We ran HSE06 on Se on Si's site in diamond cubic Si [Fd-3m] (charge +1, spin 1/2, about Td symmetry, nucleus: Si with 4 Si at 2.36 Å, 4.5 Å from the atom with the most spin, mean of 6 alike) (remark: the isotropic part lacks core polarization) and found that its ²⁹Si Fermi contact term is -4.37 MHz and its ²⁹Si dipolar hyperfine coupling T (A∥ = a_iso + 2T) is 0.08 MHz.